{"formula": "InGaZnO4 (R3m) with Ce on 25% of the In sites (3.1×10²¹ cm⁻³)", "case": "crystal with Ga and Zn in separate layers, periodic array of neutral dopants, at the undoped r2SCAN lattice, no spin-orbit coupling", "xc": "r2SCAN", "remark": "not checked against measurements; dopant states pin the Fermi level, so the carrier count is an estimate", "Ce character at the bottom of the conduction band [%]": 0.8, "CBM exchange splitting ΔEex (minority − majority) [eV]": 0.005}
{"formula": "cerium-doped β-Ga₂O₃ (C2/m) at a doping level of 9.5×10²⁰ cm⁻³ (2.5% of the gallium sites)", "case": "uncharged dopants in a regular array, each next to 6 oxygen atoms, r2SCAN lattice as before doping, SOC ignored", "xc": "r2SCAN", "remark": "not checked against measurements; dopant states pin the Fermi level, so the carrier count is an estimate", "Ce character at the bottom of the conduction band [%]": 0.4, "CBM exchange splitting ΔEex (minority − majority) [eV]": 0.003}